DFT results

When Mg on Al's site in Ga3AlP4 (I-42m) is calculated with HSE06 hybrid DFT, the transition level above valence band (0/-1) is 0.07 eV and the transition level below conduction band (0/-1) is 2.22 eV.
When a fluorine substitutional on selenium (F_Se) in rhombohedral ZnAlAsSe (R3m, rhombohedral) is calculated with HSE06 hybrid DFT, the transition level above valence band (+1/-1) is 1.80 eV and the transition level below conduction band (+1/-1) is 0.62 eV.
We ran HSE06 hybrid DFT on a vacancy–germanium defect pair (Vac_O–Ge_Al) in alpha-alumina (R-3c, rhombohedral) (remark: Ge_Al–v_O(-3) can rearrange into a lower defect; Ge_Al–v_O can rearrange into a lower defect) and found that its transition level above valence band (-2/-3) is 7.03 eV and its transition level below conduction band (-2/-3) is 1.08 eV.
When antisite magnesium on the germanium sublattice (Mg_Ge) in orthorhombic magnesium orthogermanate (Mg2GeO4) (Imma, orthorhombic) is calculated with HSE06 hybrid DFT, the transition level above valence band (0/-1) is 1.20 eV, the transition level below conduction band (0/-1) is 3.73 eV, the transition level above valence band (-1/-2) is 1.77 eV and the transition level below conduction band (-1/-2) is 3.16 eV.